Calculated properties

compound; symmetry; system; theory; result
Lu₈Hf₃Se₁₈; C2; element: Se; r²SCAN+D4; formation energy of a surface Se vacancy 4.19 eV
Zr₆CN₃; R3; (101̄1) face; r2SCAN; surface energy γ 2.25 J m⁻²